Calculated properties

LC-ωPBE-D3(BJ)/SMD//B3LYP-D4 predicts that the breaking of the Si-N bond by F⁻(aq) in silicon nitride modeled as the cluster SiF3-N(SiH3)2 (4 additional explicit H₂O, etchant at 1 mol L⁻¹, associative reaction path) (remark: this method missed its lab check; the change with temperature is unreliable; ωB97M-V's Si-N barriers are far below those from measured etch rates) has a decadic logarithm of the Eyring–Polanyi rate per bond in s⁻¹ at 80 °C with etchant at 1 mol dm⁻³ of 5.7.
r²SCAN+rVV10//rev-vdW-DF2 gives the reaction 3 HfBr4(g) + 9/2 (CH3)2NNH2(g) → Hf3N4(s) + 9/2 CH3NCH2(g) + 12 HBr(g) + 1/2 NH3(g) (remark: this method missed its lab check, putting depositions too far uphill) an electronic contribution to the reaction energy of 7.23 eV, a free energy change of the reaction at 200 °C, 1 bar of each gas of -0.60 eV, a free energy change of the reaction at 300 °C, 1 bar of each gas of -1.86 eV and a free energy change of the reaction at 400 °C, 1 bar of each gas of -3.13 eV.
ωB97M-V without VV10//ωB97X-D3(BJ) predicts that gaseous MgH(NEt2) (name: (diethylamido)hydridomagnesium) (remark: not checked against measurements) has an electronic contribution to the mean static polarizability of 13.4 Å^3.
rev-vdW-DF2 predicts that AbbA BcA stacking of PtSSe (Se-Pt-S, bottom to top) on GaS (bottom-up stacking notation, uppercase anions, strained into a commensurate 1×1 cell) (remark: not checked against measurements) has a VBM energy with the top-side vacuum level set to zero of -6.548 eV and a conduction band edge with respect to the vacuum level above the slab of -5.028 eV.
LAK on r²SCAN geometries predicts that an O atom (bonded to 2 In and 1 Ga; 3.06 Å from the defect) at an O vacancy (charge +2; the missing O was bonded to 3 Ga; nearest metals Ga at 1.9 Å, Ga at 1.9 Å, Ga at 2.0 Å, Ga at 3.5 Å and Ga at 3.6 Å) in amorphous In-Ga mixed oxide with a molar In-to-Ga ratio of 1:5 (remark: such values missed their lab check; a learned potential made the glass) has a C_Q(¹⁷O) of 5.21 MHz.
HSE06 gives a Ge dangling bond (backed by two Si and one Ge) with added F near the interface of SiO2 on relaxed Si0.75Ge0.25(001) (1.4 Å into the Si0.75Ge0.25 from interface 1) (remark: one site in one model; the site was built around H, so may be tight; a lower structure may be missing; not checked against measurements) a F binding energy (positive if bound) relative to interstitial F 7.1 Å into Si0.75Ge0.25, Fermi level at the Si0.75Ge0.25 VBM of 1.19 eV, a binding energy of F (positive for bound) referenced to the F interstitial 7.1 Å deep in Si0.75Ge0.25, E_F at midgap of Si0.75Ge0.25 of 1.86 eV and a binding energy of F (positive for bound) referenced to the F interstitial 7.1 Å deep in Si0.75Ge0.25, E_F at the conduction-band minimum of Si0.75Ge0.25 of 1.41 eV.
PBEsol predicts that Cl on S's site next to interstitial H in 2H-MoS2 (P63/mmc) (2H polytype, at the measured lattice, charge -1, Cs symmetry, local vibrational mode: the 3rd highest of 4) has a harmonic wavenumber for a supercell of 72 lattice sites with single-k-point sampling of 768 cm⁻¹.
RPBE//rev-vdW-DF2 gives SiH3CH3* → CH3* + SiH3* on Si-terminated NbSi2(10-12) with 13.7 preadsorbed Si atoms/nm² (supercell area of 1.53 nm²) (remark: the surface itself rearranges; the layer rearranges into a higher form than its reference, and a lower one may exist; the layer has a lower arrangement that the search missed) a reverse reaction barrier with respect to separately adsorbed products of 2.89 eV.